CuMoS2 [No. 7] / r2SCAN+rVV10 / magnetic moment 0.00 μB/atom
FeO [Immm], gap: HSE06, wavelength: 589, thickness: 500 / r2SCAN+U with independent particles and HSE06's gap, at long wavelengths / long-wave refractive index by independent particles 2.18 / long-wave birefringence by independent particles 0.047 [measured: FeO (cubic, Fm-3m): refractive index 2.32 (at 589 nm, 298 K)]
(CH3Cl)2(Cl2) [No. 12] / rev-vdW-DF2 / magnetic moment 0.00 μB/atom
Co2AlSi2 [No. 156], (02-21) surface, non-spin-polarized / DFT (r2SCAN) / surface energy 2.08 J/m2
Fe2O2(OH) [P1] / r2SCAN+U+rVV10 / magnetic moment 0.00 μB/atom
Ca2PdZrO6 [No. 12] / DFT (r2SCAN) / volume 11.9 Å³/atom
Ru2Pd3Sb5 [P-1] / r2SCAN+rVV10 / volume 19.4 Å³/atom
CuNbO4 [No. 13] / DFT (r2SCAN) / computed least direct gap 0.53 eV
NiCu4P2 [No. 87] / r2SCAN+rVV10 / density 6.80 g/cm³ / energy above competing phases 130 meV/atom / cohesive energy 4.14 eV/atom / states at Fermi level 0.44 per eV per atom
Ti4Mn4Al [I4mm] / DFT (r2SCAN) / shear modulus 58 GPa / Young's modulus 147 GPa
double perovskite Sr2CrOsO6 [No. 148], element: Cr / r2SCAN+U+V (U and V by linear response) / largest moment of an atom by r2SCAN+U+V 2.41 μB
Cu2Zr2O5 [No. 2] / DFT (r2SCAN) / density 6.20 g/cm³ / energy above competing phases 72 meV/atom / states at Fermi level 0.07 per eV per atom
Zr5C4Sb [No. 51], non-spin-polarized / DFT (r2SCAN) / density 5.92 g/cm³ / cohesive energy 6.97 eV/atom / states at Fermi level 0.333 per eV per atom
Y2Si5 [No. 189] / DFT (r2SCAN) / computed band gap 0.00 eV
quartz-type AlAsO4 / r2SCAN+rVV10 / magnetic moment 0.00 μB/atom
TiCd2 [No. 191] / optB86b-vdW / formation energy 0.07 eV/atom
Ru3S5F2 [No. 14] / r2SCAN+rVV10 (remark: the magnetic order is undecided) / largest atomic moment 0.68 μB / size of the spin polarisation at Fermi level 16 %
SmCoSi2 [No. 63] / DFT (r2SCAN) / density 6.62 g/cm³ / energy above competing phases 15 meV/atom / states at Fermi level 0.46 per eV per atom
La8Ir5Cu [No. 82] / DFT (r2SCAN) / volume 26.3 Å³/atom
ordered In0.125Ga0.875As [No. 216] / DFT (r2SCAN) / density 5.32 g/cm³ / energy above competing phases 14 meV/atom / cohesive energy 3.26 eV/atom
CsHgS [No. 65] / DFT (r2SCAN) / volume 44.4 Å³/atom
Pb3TiO4 [No. 62] / r2SCAN+U+rVV10 / computed band gap 0.00 eV
CPN3 [Cmcm] / r2SCAN+rVV10 / computed least direct gap 2.94 eV
Mg2TiO3 [P-3m1] / r2SCAN+U / magnetic moment 0.00 μB/atom
AlOF [No. 31] / GW (G₀W₀@r2SCAN) / computed band gap 8.49 eV
TaFeSn4 [No. 125] / r2SCAN with spin-orbit coupling in second variation / orbital moment of the most magnetic atom in r2SCAN 0.104 μB
CuHfSnO5 [P21] / r2SCAN+rVV10 / volume 11.7 Å³/atom
Ag5GeVO7 [No. 4] / DFT (r2SCAN) / formation energy -1.07 eV/atom
SrMn2Ge [No. 59] / DFT (r2SCAN) / magnetic moment 0.09 μB/atom
ordered ZnSe0.5S0.5 [No. 33], (210) surface / DFT (r2SCAN) / surface energy 0.43 J/m2
CaMg8Tc(CN2)10 [No. 164] / DFT (r2SCAN) (remark: the magnetic order is undecided) / largest atomic moment 0.79 μB / magnetisation 0.03 T / size of the spin polarisation at Fermi level 89 % / lead of parallel spins over the best other order 0.0 meV per magnetic atom
Bi2Sn2O5 [No. 2] / r2SCAN+rVV10 / volume 16.6 Å³/atom